DFT results

KLi6Sc (R-3m, No. 166) by LAK => density of states N(E) averaged over approximately EF ± 0.2 eV 0.790 states/eV per atom
yttrium monoselenide (Fm-3m, No. 225), in the unit cell of YTe by PBEsol+SOC => density of states N(E) averaged over approximately EF ± 0.2 eV 0.711 states/eV per atom, mean Fermi velocity ⟨vF⟩ 6.348 10⁵ m/s
NbMoN2 (P-6m2, No. 187) by DFT (PBEsol) => density of states N(E) averaged over approximately EF ± 0.2 eV 0.451 states/eV per atom, mean Fermi velocity ⟨vF⟩ 4.859 10⁵ m/s
TaMoS4, sheet by LDA (VWN) => density of states N(E) averaged over approximately EF ± 0.2 eV 0.450 states/eV per atom
LaPd2Ga3 (P6/mmm, No. 191), under biaxial strain of +2.4% in the (10-10) plane, other dimensions fixed by DFT (PBEsol) => density of states N(E) averaged over approximately EF ± 0.2 eV 0.413 states/eV per atom, E_strain 16.96 meV per atom, direction-averaged in-plane stress σip (positive for tension) 5.883 GPa
rock-salt YS (Fm-3m) by DFT-LDA => density of states N(E) averaged over approximately EF ± 0.2 eV 0.421 states/eV per atom, mean Fermi velocity ⟨vF⟩ 9.377 10⁵ m/s
ordered SnCdSe1.5Te0.5 (Pmmm, No. 47), biaxial ε∥ = +2.25%, (001) plane by DFT (PBE) => density of states N(E) averaged over approximately EF ± 0.2 eV 0.194 states/eV per atom, E_strain 6.555 meV per atom, direction-averaged in-plane stress σip (positive for tension) 1.729 GPa
Au4SnSb (R3, No. 146), under an applied pressure of 2 GPa by r2SCAN meta-GGA => density of states N(E) averaged over approximately EF ± 0.2 eV 0.363 states/eV per atom
hexagonal Sb2Te (P-3m1, No. 164), biaxial ε∥ = -1%, (0001) plane by r2SCAN+rVV10 (remark: doubtful) => density of states N(E) averaged over approximately EF ± 0.2 eV 0.103 states/eV per atom
Co2HfSi2 (I4/mmm), -1.6% biaxial strain in the (001) plane by DFT (PBE) => density of states N(E) averaged over approximately EF ± 0.2 eV 0.456 states/eV per atom, E_strain 7.690 meV per atom, direction-averaged in-plane stress σip (positive for tension) -5.976 GPa
WNbS3Se, atomically thin sheet, uniaxial strain of -0.75% in the sheet plane, transverse to the shortest primitive vector by DFT (PBE) => density of states N(E) averaged over approximately EF ± 0.2 eV 0.524 states/eV per atom, E_strain 0.774 meV per atom, uniaxial stress (tension positive) -0.820 N/m
In3Bi (Fm-3m), on the lattice of Li3Bi by PW91 (remark: doubtful) => density of states N(E) averaged over approximately EF ± 0.2 eV 0.510 states/eV per atom, mean Fermi velocity ⟨vF⟩ 11.10 10⁵ m/s